Simulation summary

alpha-quartz SiO2, C(O)-C(Si) pair, charge -1, spin 1/2, about C1 symmetry, nucleus: O with 1 C at 1.42 Å and 1 Si at 1.61 Å, 2.41 Å from the atom with the most spin by HSE06 (remark: this charge is never the stable one) → principal component of A(¹⁷O) with the smallest absolute value -22.4 MHz, ¹⁷O A-tensor eigenvalue of intermediate magnitude -22.8 MHz, principal component of A(¹⁷O) with the largest absolute value -30.9 MHz, core-polarization contribution to the ¹⁷O isotropic hyperfine coupling constant 1.43 MHz